DFT results

Crystal & Space group & Theory & Result \\
\hline
Ac4O2Se3F2 & P-3m1 & DFT (r2SCAN) & average QTAIM atomic volume of Ac 23.3 Å³; average QTAIM atomic volume of O 17.2 Å³; average QTAIM atomic volume of Se 34.4 Å³; average QTAIM atomic volume of F 12.5 Å³ \\
Ca$_{2}$Si$_{5}$N$_{8}$ & No. 9 & DFT (r2SCAN) & average QTAIM atomic volume of Ca 13.0 Å³; average QTAIM atomic volume of Si 3.2 Å³; average QTAIM atomic volume of N 17.3 Å³ \\
kappa-Hf$_{9}$Mo$_{4}$As & - & DFT (r2SCAN) & average QTAIM atomic volume of Hf 18.6 Å³; average QTAIM atomic volume of Mo 22.2 Å³; average QTAIM atomic volume of As 25.1 Å³ \\
C$_{24}$H$_{36}$CoN$_{2}$O$_{8}$ & No. 1 & r²SCAN+rVV10 & average QTAIM atomic volume of N 8.7 Å³; average QTAIM atomic volume of H 5.6 Å³; average QTAIM atomic volume of Co 9.6 Å³; average QTAIM atomic volume of C 9.2 Å³; average QTAIM atomic volume of O 16.5 Å³ \\
Y$_{3}$AsTe$_{2}$ & No. 12 & r²SCAN+rVV10 & average QTAIM atomic volume of Y 16.7 Å³; average QTAIM atomic volume of As 34.4 Å³; average QTAIM atomic volume of Te 40.2 Å³ \\
Ag$_{5}$Au$_{2}$Sn & No. 55 & DFT (r2SCAN) & average QTAIM atomic volume of Ag 16.9 Å³; average QTAIM atomic volume of Au 20.6 Å³; average QTAIM atomic volume of Sn 18.7 Å³ \\
NaMgMnBr$_{5}$ & No. 15 & r²SCAN+U+rVV10 & average QTAIM atomic volume of Na 11.5 Å³; average QTAIM atomic volume of Mg 6.0 Å³; average QTAIM atomic volume of Mn 14.7 Å³; average QTAIM atomic volume of Br 39.9 Å³ \\
YBiO3 & C2/c & DFT (r2SCAN) & average QTAIM atomic volume of Y 12.7 Å³; average QTAIM atomic volume of Bi 22.2 Å³; average QTAIM atomic volume of O 15.6 Å³ \\
InGa$_{2}$Sn$_{2}$ & No. 127 & DFT (r2SCAN) & average QTAIM atomic volume of In 27.3 Å³; average QTAIM atomic volume of Ga 20.4 Å³; average QTAIM atomic volume of Sn 26.0 Å³ \\
CuInZrSe$_{3}$ & No. 11 & DFT (r2SCAN) & average QTAIM atomic volume of Cu 13.4 Å³; average QTAIM atomic volume of In 28.9 Å³; average QTAIM atomic volume of Zr 13.5 Å³; average QTAIM atomic volume of Se 30.4 Å³ \\
Sr$_{6}$PdAu$_{5}$ & No. 65 & DFT (r2SCAN) & average QTAIM atomic volume of Sr 19.4 Å³; average QTAIM atomic volume of Pd 33.5 Å³; average QTAIM atomic volume of Au 35.3 Å³ \\
Pd$_{8}$Bi & No. 139 & DFT (r2SCAN) & average QTAIM atomic volume of Pd 15.6 Å³; average QTAIM atomic volume of Bi 17.7 Å³ \\
Bi$_{2}$MgTiO$_{6}$ & No. 99 & DFT (r2SCAN) & average QTAIM atomic volume of Bi 18.8 Å³; average QTAIM atomic volume of Mg 4.8 Å³; average QTAIM atomic volume of Ti 7.4 Å³; average QTAIM atomic volume of O 13.9 Å³ \\
Sr$_{2}$MgIrO$_{6}$ & No. 225 & DFT (r2SCAN) & average QTAIM atomic volume of Sr 15.9 Å³; average QTAIM atomic volume of Mg 4.3 Å³; average QTAIM atomic volume of Ir 10.0 Å³; average QTAIM atomic volume of O 12.8 Å³ \\
Ca$_{4}$Nb$_{2}$O$_{9}$ & No. 1 & DFT (r2SCAN) & average QTAIM atomic volume of Ca 11.7 Å³; average QTAIM atomic volume of Nb 9.1 Å³; average QTAIM atomic volume of O 14.2 Å³ \\
Ca$_{6}$Au$_{3}$N & No. 14 & DFT (r2SCAN) & average QTAIM atomic volume of Ca 15.8 Å³; average QTAIM atomic volume of Au 47.3 Å³; average QTAIM atomic volume of N 22.2 Å³ \\
Sr$_{3}$InN & No. 12 & r²SCAN+rVV10 & average QTAIM atomic volume of Sr 25.4 Å³; average QTAIM atomic volume of In 61.7 Å³; average QTAIM atomic volume of N 23.7 Å³ \\
NaYB12 & Fm-3m & DFT (r2SCAN) & average QTAIM atomic volume of Na 8.8 Å³; average QTAIM atomic volume of Y 14.9 Å³; average QTAIM atomic volume of B 9.7 Å³ \\
RhPd$_{8}$Pt$_{2}$ & No. 12 & DFT (r2SCAN) & average QTAIM atomic volume of Rh 14.7 Å³; average QTAIM atomic volume of Pd 14.6 Å³; average QTAIM atomic volume of Pt 16.6 Å³ \\
Ag3PtCl2F6 & C2/m, no. 12 & DFT (r2SCAN) & average QTAIM atomic volume of Ag 18.5 Å³; average QTAIM atomic volume of Pt 12.4 Å³; average QTAIM atomic volume of Cl 25.3 Å³; average QTAIM atomic volume of F 13.4 Å³ \\
Pt$_{2}$Ag$_{5}$Au$_{5}$ & No. 12 & DFT (r2SCAN) & average QTAIM atomic volume of Pt 18.5 Å³; average QTAIM atomic volume of Ag 15.2 Å³; average QTAIM atomic volume of Au 18.1 Å³ \\
Ca$_{2}$Rh$_{2}$GaSn$_{3}$ & No. 8 & DFT (r2SCAN) & average QTAIM atomic volume of Ca 14.0 Å³; average QTAIM atomic volume of Rh 23.2 Å³; average QTAIM atomic volume of Ga 19.6 Å³; average QTAIM atomic volume of Sn 25.7 Å³ \\
KVH$_{2}$Cl$_{8}$ & No. 2 & r²SCAN+rVV10 & average QTAIM atomic volume of K 21.9 Å³; average QTAIM atomic volume of V 7.7 Å³; average QTAIM atomic volume of H 3.5 Å³; average QTAIM atomic volume of Cl 29.9 Å³ \\
Cs$_{2}$LiIrBr$_{6}$ & No. 164 & r²SCAN+rVV10 & average QTAIM atomic volume of Cs 37.3 Å³; average QTAIM atomic volume of Li 3.6 Å³; average QTAIM atomic volume of Ir 16.4 Å³; average QTAIM atomic volume of Br 34.6 Å³ \\
Y$_{2}$RhPt$_{9}$ & No. 123 & DFT (r2SCAN) & average QTAIM atomic volume of Y 12.0 Å³; average QTAIM atomic volume of Rh 13.8 Å³; average QTAIM atomic volume of Pt 17.8 Å³ \\
Ni$_{2}$MnGeO$_{6}$ & No. 146 & r²SCAN+U & average QTAIM atomic volume of Ni 8.5 Å³; average QTAIM atomic volume of Mn 6.8 Å³; average QTAIM atomic volume of Ge 6.2 Å³; average QTAIM atomic volume of O 10.7 Å³ \\
NpNbO$_{4}$ & No. 15 & r²SCAN+U & average QTAIM atomic volume of Np 17.6 Å³; average QTAIM atomic volume of Nb 9.8 Å³; average QTAIM atomic volume of O 13.3 Å³ \\
Ba6Ag3O & Cmc21 & DFT (r2SCAN) & average QTAIM atomic volume of Ba 38.7 Å³; average QTAIM atomic volume of Ag 56.0 Å³; average QTAIM atomic volume of O 19.8 Å³ \\
LaPd$_{5}$As$_{2}$ & No. 71 & DFT (r2SCAN) & average QTAIM atomic volume of La 21.6 Å³; average QTAIM atomic volume of Pd 17.8 Å³; average QTAIM atomic volume of As 16.6 Å³ \\
Ba$_{2}$PtAu$_{3}$Sb$_{4}$ & No. 115 & r²SCAN+rVV10 & average QTAIM atomic volume of Ba 26.4 Å³; average QTAIM atomic volume of Pt 25.7 Å³; average QTAIM atomic volume of Au 25.9 Å³; average QTAIM atomic volume of Sb 25.4 Å³ \\
Tl$_{3}$ScSb$_{2}$Se$_{6}$ & No. 12 & r²SCAN+rVV10 & average QTAIM atomic volume of Tl 29.9 Å³; average QTAIM atomic volume of Sc 11.2 Å³; average QTAIM atomic volume of Sb 21.9 Å³; average QTAIM atomic volume of Se 30.7 Å³ \\
BaMg$_{3}$SiN$_{4}$ & No. 88 & DFT (r2SCAN) & average QTAIM atomic volume of Ba 22.1 Å³; average QTAIM atomic volume of Mg 5.3 Å³; average QTAIM atomic volume of Si 3.6 Å³; average QTAIM atomic volume of N 18.9 Å³ \\